formula & symmetry & case & experiment & method & remark & work function φ [eV] \\
\hline
Ti2ZnN & - & (10-10) film, about 13 Å thick, with Zr for the outermost Ti & - & r2SCAN & - & 3.80 \\
Mg5Sb (100) & Cmmm & 6.6 Å slab & - & r2SCAN & - & 3.80 \\
RuTi3 (100) & Immm & 9.2 Å slab & - & SG4 & - & 3.44 \\
NiCoTaSi3 (11-20) & R3m & 7.7 Å slab & - & r2SCAN & - & 4.56 \\
Au2Pd6Zr (100) & C2/m & 16.8 Å slab & - & PBEsol & - & 4.91 \\
Pt2FeTi (100) & I4/mmm & 5.8 Å slab & - & r2SCAN & doubtful & 4.56 \\
arsenopyrite-type iridium pernitride (010) & - & 4.9 Å slab & - & rMS-RPBEl & doubtful & 5.49 \\
CuPd2Mg & - & slab cut parallel to the (110) plane, thickness t ≈ 11 Å & - & PBEsol & - & 4.38 \\
Cr2Mn & - & (0001) film, about 12 Å thick ({111} on the underlying cubic axes), with W for the outermost Cr & - & MS1 & doubtful & 3.79 \\
FeMn2Hf3 (101) & P4/mmm & 11.8 Å slab & - & vdW-DF2 & - & 3.76 \\
Al2Zn2Au5 (010) & C2/m & 8.7 Å slab & - & PBEsol & - & 4.78 \\
PdLa3 (110) & Cmcm & 7.3 Å slab & - & HSE12 & - & 2.73 \\
HfScMg (100) & P4/nmm & 6.3 Å slab & - & WC & - & 2.81 \\
Ti3VC2N2 & C2/m & (010) surface, 7.5 Å film & - & mBEEF & - & 3.75 \\
Ag4Pd3 (100) & Immm & 7.0 Å slab & - & HSEsol & - & 4.53 \\
dicalcium nitride & - & slab cut parallel to the (11-20) plane, thickness ~7 Å, Mg replacing the outermost Ca atoms & - & rev-vdW-DF2 & doubtful: the pseudopotential, basis or grid may have caused an error & 3.11 \\
MoTi2Mg (110) & P4/mmm & 6.8 Å slab & - & r²SCAN+rVV10 & - & 4.31 \\
HfScTe4 & P2/m & 2D form, 2 ML & - & vdW-DF-cx & - & 5.54 \\
AlNi2Mg (110) & Fm-3m & 6.2 Å slab & - & HISS & - & 4.41 \\
Ni5Pd (10-10) & P-3m1 & 8.8 Å slab & - & vdW-DF2 & - & 4.86 \\
FeNb8 (001) & Fmmm & 20.5 Å slab & - & N12 & - & 4.29 \\
Pt4Ni5 & I4/mmm & (100) surface, 11.7 Å film & - & HSEsol & doubtful: the cells may be in different spin or electronic states, so their differences needn't come from the stated change & 4.58 \\
AlAu5 & - & slab cut parallel to the (10-10) plane, film thickness ca. 13 Å, Miller–Bravais indices {11-20} in the hexagonal parent, Hg substitution at the outermost Au positions & - & BLYP & - & 4.22 \\
ScZr4N5 & - & (110) film, about 10 Å thick ({210} on the underlying cubic axes) & - & r2SCAN & - & 2.29 \\
Ir4CoAl5 & P4/mmm & (110) surface, 8.4 Å film & - & BEEF-vdW & - & 5.21 \\
aluminum (001) & P4132 & 8.7 Å slab & Al (fcc, Fm-3m): work function = 4.41 eV ((001) face) & LDA & - & 4.25 \\
Rh2KP2 (100) & I4/mmm & 3.9 Å slab & - & r²SCAN+D3(BJ)-ATM & - & 4.35 \\
LaBa3O4 (100) & I4/mmm & 10.7 Å slab & - & HSE06 & - & 2.56 \\
SrRuNiSi2 & I-4m2 & (100) surface, 6.0 Å film & - & HISS+SOC & - & 3.84 \\
CsSnBi & P63mc & (10-10) surface, 7.9 Å film & - & PBEsol & - & 3.19 \\
Zn3Au4Y (10-10) & R-3m & 5.1 Å slab & - & PBEsol & - & 4.24 \\
Ru6WTi5 (001) & Immm & 12.9 Å slab & - & LDA & - & 4.36 \\